Computed values

When the reaction Co(tmeda)Cl* + AlH3Cl* → CoH(tmeda)Cl* + AlH2Cl* on Al/Co-terminated CoAl(110) (tmeda: tetramethylethylenediamine) is calculated with rev-vdW-DF2 (remark: this method puts whole depositions too far uphill; the program warned about an electronic state), the reaction energy with each species adsorbed separately is -0.85 eV.
We ran r²SCAN+rVV10 on the band of the rock of CH3 bonded to C (mixed with the wag of CH2 bonded to C and Zn; the 2nd highest in wavenumber of 4 such; one mode per cell) at the reacting site after the step ZnEt2 → ZnEt* + Et* on clean Ru(0001) surface (in-plane cell area of 1.0 nm²) (remark: such values missed their lab check in r2SCAN+rVV10; the product may have lower forms) and found that its band position (harmonic approximation) is 1144 1/cm and its ν̃_harm with H replaced by ²H is 945 1/cm.
We ran HSE06 on a complex of a hydrogen interstitial and a beryllium atom occupying a silicon lattice site (Hᵢ–Be_Si) in 4H-SiC (#186) (4H polytype, charge 0, spin 1/2, on the quasi-cubic site of Si, about C1 symmetry, nucleus: C with 1 Be at 1.78 Å and 3 Si at 1.85 to 1.87 Å, 3.14 Å from the atom with the most spin) and found that its isotropic ¹³C hyperfine coupling constant is 12.6 MHz, its dipolar ¹³C hyperfine coupling constant T (A∥ = a_iso + 2T) is 12.7 MHz, its Voronoi spin population of the atom is 0.117 electrons, its atomic s spin population ρs (PAW sphere) is 0.004 electrons and its site-projected net spin of p character (PAW sphere) is 0.071 electrons.
We ran r²SCAN with semicore states on a Ga atom (bonded to 5 O at 1.86 to 2.13 Å) in Ga₂O₃ with an amorphous structure (pristine, quenched model 7) (remark: such values missed their lab check; a learned potential made the glass) and found that its ⁷¹Ga C_Q is 12.2 MHz.
When adsorbed CH₃C(CH₂)CH₃ on Ni(111) is calculated with optB88-vdW//rev-vdW-DF2 (remark: the same calculation in rev-vdW-DF2 missed its lab check), the E_ads (negative if bound) is -1.06 eV and the formation energy relative to CH₄(g) and H₂(g) is 2.21 eV.
When SiH₂I₂ adsorbate on Ni/Si-terminated NiSi(111) with a preadsorbed dmap density of 1.9 nm⁻² (1.54 nm² cell, dmap: 1-dimethylamino-2-propoxide) is calculated with rev-vdW-DF2 (remark: the layer has a lower arrangement that the search missed), the net charge of the adsorbed species by Bader analysis is -0.42 e, the change in surface work function after adsorption is 1.59 eV and the highest harmonic vibrational frequency of the adsorbate is 2079 1/cm.
When the gas-phase dissociative ionization e⁻ + Ti(OMe)3(OSiMe3) → Ti(OMe)3⁺ + OSiMe3 + 2 e⁻ is calculated with B2GP-PLYP-D3(BJ)//ωB97X-D3(BJ) (remark: not checked against measurements), the thermochemical onset at 0 K is 11.46 eV.
When the aqueous reaction HF + SiF(OH)2(GeH3) → SiF2(OH)2 + GeH4 (undissociated molecules at 1 mol/L in pure water, no explicit solvent) is calculated with DLPNO-CCSD(T)/CBS//B3LYP-D4 plus ωB97M-V/SMD solvation (remark: checked against only a few measurements; the continuum hydrates HF too weakly), the ΔG at 25 °C is -138.4 kJ/mol.
When gaseous YH(NEtMe)2 (name: bis(ethylmethylamido)hydridoyttrium) is calculated with B2GP-PLYP-D3(BJ)//ωB97X-D3(BJ) (remark: not checked against measurements), the ionisation energy (vertical) is 7.65 eV, the adiabatic ionization energy (rearranged cation) is 6.95 eV, the EA_v is 0.17 eV, the electron affinity (adiabatic) is 0.48 eV and the vertical electron detachment energy of the anion is 0.71 eV.
We ran HSE06 ΔSCF on r²SCAN+rVV10 geometries on a Cl atom (bonded to Al of the surface) of reacted WCl6 (split into Cl5OW (with O from the slab, on Al) and Cl (on Al)) on Al₂O₃(0001) (α phase, clean surface) (0.73 nm⁻² coverage) (remark: not checked against measurements; other products may be lower) and found that its Cl 2p3/2 binding energy minus that of Cl bonded to W in gaseous WCl₆ is -1.86 eV.
We ran HSE06 on Mn on Ga's site next to interstitial Be in wurtzite GaN (P63mc) (charge +1, spin 5/2, about Cs symmetry, nucleus: Ga with 4 N at 1.91 to 1.97 Å, 3.21 Å from the atom with the most spin) (remark: the isotropic part lacks core polarization) and found that its ⁶⁹Ga A-tensor eigenvalue of least magnitude is 11.5 MHz, its intermediate-magnitude principal value of the ⁶⁹Ga hyperfine tensor is 12.1 MHz and its ⁶⁹Ga A-tensor eigenvalue of largest magnitude is 14.5 MHz.
We ran HSE06 on an iridium atom occupying a niobium lattice site (Ir_Nb) in B-Nb₂O₅ (#15) (remark: spin-orbit coupling matters here, and is left out; less sure for a partly filled d or f shell; the host's gap is unsure) and found that its E(4+/3+) - E_VBM is 0.45 eV, its E_CBM - E(4+/3+) is 3.64 eV, its E(+/0) - E_VBM is 1.64 eV and its E_CBM - E(+/0) is 2.44 eV.
When the reaction Ru(acac)2(CO)2* → Ru(acac)(CO)2* + acac* on Al-terminated RuAl(100) precovered with 2.5 CH3 per nm² (1.61 nm² cell, acac: acetylacetonate) is calculated with rev-vdW-DF2 (remark: this method missed its lab check on clean surfaces' barriers; any barrier to entering the layer is left out), the transition-state energy referenced to the vapour-phase reactant is -3.51 eV.
When the conversion of adsorbed Mo(CH₃)Cl₃ and adsorbed hydrogen into adsorbed MoCl₃ and adsorbed CH₄ on Mo(111) is calculated with RPBE//rev-vdW-DF2 (remark: only an estimate, as no saddle converged; further bonds break past the saddle), the activation barrier from reactants adsorbed at infinite separation is 0.58 eV.
We ran r²SCAN + transition-state theory with a kT/h prefactor on a Si dangling bond (backed by three Si, a centre of the Pb family) near the interface of SiO2 on Si(110) (0.9 Å into the Si from interface 1, total charge 0, reaction: Si• + NH3 → Si-NH2 + H) (remark: one path at one site in one model; the bonds that change differ from those named; the released atom ends up bonded, not free; the products have a lower arrangement; not checked against measurements) and found that its log10 of the reverse-reaction rate per second with zero-point vibrational energy correction, 125 °C is 10.9 and its log10 of the reverse-reaction rate per second with zero-point vibrational energy correction, 400 °C is 12.0.
We ran DD-r²SCAN on Se on Zn's site in zinc-blende ZnSe (F-43m) (net spin 0 μB at charge 0 and 1 μB at charge -1) (remark: a lower electronic state was found; such values missed their lab check) and found that its Franck–Condon shift dFC in charge state 0, from the geometry of charge state -1 is 1.02 eV and its Franck–Condon shift dFC in charge state -1, from the geometry of charge state 0 is 1.09 eV.
When the decomposition of HCOOH* to COOH* + H* over Rh(211) in the presence of coadsorbed cyclopentadienyl (Cp) at 1.7 nm⁻² (in-plane cell area 1.78 nm²) is calculated with optB88-vdW//rev-vdW-DF2 (remark: not checked against measurements; the search may have missed a lower arrangement of the layer), the reaction energy with each species adsorbed separately is -0.65 eV.
When diffusion of interstitial sodium in ZrB₂ (#191) is calculated with RPBE on r²SCAN geometries (remark: not checked against measurements), the migration energy in the (001) plane is 0.71 eV and the barrier to long-range 3D migration is 1.78 eV.
When an isolated Ag adatom on clean m-ZrO₂(1̄11) is calculated with PBEsol (remark: the same calculation in r2SCAN+rVV10 missed its lab check on barriers), the ΔE_hop, easy direction is 0.269 eV.
We ran PBEsol ΔSCF on r²SCAN+rVV10 geometries on a surface Ti atom (bonded to 8 Si, and to C of the adsorbate; level with the adsorbate-free surface's top heavy atom) beside reacted SiMe3F (split into C3H9Si (on Si and Ti) and F (on Ti)) on bare, unpassivated (001) surface of the C54 polymorph of TiSi₂ (0.64 nm⁻² coverage) (remark: its lab check passed, but had no case like this; the thin slab distorts; the surface is metastable, as it has a lower form; other products may be lower) and found that its titanium 2p3/2 core-electron binding energy shift (ΔCEBE) from the same level in the substrate is 0.52 eV.
When an In atom (bonded to 5 O; 3.20 Å from the defect) at an O vacancy with one H 2.6 Å away (charge +1; as H on metal; the missing O was bonded to 1 In and 3 Zn; the metals nearest to the vacant site are Zn at 2.4 Å, Zn at 2.6 Å, Zn at 2.7 Å, In at 2.9 Å and Zn at 3.1 Å) in a-In-Zn-O (cation ratio In:Zn = 1:5) is calculated with LAK on r²SCAN geometries (remark: such values missed their lab check, which had only other elements; a learned potential made the glass; includes a lasting rearrangement of the glass), the C_Q(¹¹⁵In) is -194 MHz.
When Ga at the Cu(111)/TiN(111) coincidence interface with N-terminated TiN (Γ = 1/0.66 atoms/nm², 4:3 interface supercell, twisted by 30°, TiN lattice strained -2.4% and -2.4%) is calculated with RPBE (remark: not checked against measurements; an idealized interface, with no sites tried inside the TiN), the ΔE_seg for the most stable segregation site, bulk Cu substitutional reference (negative = attractive) is 0.01 eV.
We ran PBEsol on Al at the coincidence interface of Rh(111) with TiN(001) (one solute atom per 1.00 nm², matched at 16:11 surface cells, rotated by 4.3°, TiN strained by 2.4% and -0.8%) (remark: not checked against measurements; an idealized interface, with no sites tried inside the TiN) and found that its ΔE_seg for the most stable segregation site, bulk Rh substitutional reference (negative = attractive) is -0.16 eV.
We ran r²SCAN+rVV10 on the band of the C-C stretch of CH3 bonded to C (mixed with the N-C stretch of CH2 bonded to C and N; rock of CH3 bonded to C; the lower in wavenumber of 2 such; 3 modes per cell) at the reacting site after the step N-H* + Hf(NEtMe)4 → N-Hf(NEtMe)3* + HNEtMe on NH₂/H-terminated AlN(101̄0) (one NH₂ on each surface Al, one H on each surface N) (in-plane cell area of 0.9 nm²) (remark: noisy force constants; the product may have lower forms) and found that its mean harmonic wavenumber weighted by IR intensity is 886 1/cm and its ν̃_harm with H replaced by ²H is 729 1/cm.